Computed values

* CdGeFe4O8 (F-43m, no. 216): MACE-MPA-0 (machine-learned potential) (remark: doubtful: the cell and its end members may not have kept one structure) mixing energy relative to GeFe2O4 and CdFe2O4 in the Fd-3m structure 67.94 meV/atom